HfHCl$_2$ + Cl⁺ + 2e⁻ channel in the electron ionization of gas-phase HfHCl$_3$; B2GP-PLYP-D3(BJ)//ωB97X-D3(BJ) (remark: not checked against measurements); minimum energy thermochemically required for the reaction at 0 K 18.31 eV
gas-phase dissociation MgH(vinyl) → Mg(vinyl) + H; CCSD(T)//ωB97X-D3(BJ) (remark: not checked against measurements); D_0 2.99 eV
MoO$_2$(NH)Cl* on the Mo/N-terminated β-Mo$_2$N(001) surface; rev-vdW-DF2 (remark: the program warned about an electronic state); minimum Mo-Mo bond length between adsorbate and surface 2.71 Å; closest Cl(ads)–Mo(surf) contact 2.46 Å; closest N(ads)–Mo(surf) contact 1.96 Å; closest O(ads)–Mo(surf) contact 1.92 Å; molybdenum–chlorine bond length in the adsorbate 2.59 Å; molybdenum–nitrogen bond length in the adsorbate 1.98 Å
zinc-blende boron nitride, O$_{\mathrm{N}}$-Vac$_{\mathrm{N}}$, lowest formation energy configuration for each q; hybrid DFT (HSE06) (remark: the pair may not be bound; not checked against measurements); E(2+/0) - E$_{VBM}$ 3.04 eV; dε(+2/0)/dP, referenced to the VBM -3 meV/GPa; d(E$_C$ − E$_T$)/dp, +2/0 level 6 meV/GPa
rearranged form of bare C54-TiSi2(001), after adsorbing 5.1 Cl per nm², reaction Cl(g) → Cl(surface), 1.57 nm² surface cell; r2SCAN+rVV10 (remark: not checked against measurements; a rebuilt layer, which a real surface needn't reach); mean energy of reaction for building up this coverage from zero -4.10 eV
monoclinic HZO (HfZrO$_4$) (space group Pc, monoclinic), Vac$_{\mathrm{O}}$-Vac$_{\mathrm{O}}$, polar orthorhombic phase, Hf and Zr in alternate (001) planes, charge -1, spin 1/2, on the O site with 2 Hf and 2 Zr at a mean 2.19 Å and the O site with 2 Hf and 2 Zr at a mean 2.19 Å, about C1 symmetry, nucleus: Zr with 6 O at 2.09 to 2.33 Å, 3.44 Å from the atom with the most spin; r2SCAN on HSE06 geometries (remark: this charge is never the stable one); site spin magnetisation (Voronoi-cell integration) 0.060 electrons
S substituting for Ni at the Σ9 (221)[1-10] symmetric tilt grain boundary in CsCl-type NiAl, 4.06 solute atoms per nm²; PBEsol + Landauer transport (remark: the same calculation in r2SCAN missed its lab check on pure metals' clean boundaries; a lower structure may exist; the solute changed the boundary's structure; may not be converged); RA_doped − RA_clean 0.37 fΩ m²; areal resistance 1.43 fΩ m²; average electron reflection coefficient 60.4 %; Landauer conductance divided by cross-sectional area 0.4216 ×10¹⁵ S/m²
4H hexagonal NdInO3, stress-free, space group P31c; r2SCAN+rVV10 (remark: not checked against measurements; the 4H hexagonal cell is probably only metastable; the 4H hexagonal cell's phonons weren't tested); average bond length at the Nd sites 2.402 Å; effective coordination number of Nd 5.8; average bond length at the In sites 2.176 Å; effective coordination number of In 5.8